DFT results

Crystal & System & Theory & Remark & Ge-Cl distance at the transition state (a bond that the reaction forms) [Å] & Ge-H distance at the transition state (a bond that the reaction forms) [Å] & Scissile Cl–H bond length in the transition structure [Å] & Scissile Ge–Ge bond length in the transition-state geometry [Å] & TS imag. freq. (lower limit) [cm^-1] \\
\hline
Si0.5Ge0.5(100)-(2×1), with one Cl on each dimer atom & etch step (*Ge)(*Si)GeCl2 + HCl(g) → (*Si)GeCl3 + *GeH (HCl breaking the Ge-Ge back bond; once the site has reacted with 1 Cl2), at the Ge that starts bonded to Cl at 2.18, Cl at 2.27, Si at 2.44 and Ge at 2.52 Å, whose 2.52 Å bond breaks, 1.22 nm² cell & r2SCAN+rVV10 & includes the strain of a crowded layer; one random arrangement of the alloy & 2.57 & 2.58 & 1.31 & 3.62 & 224 \\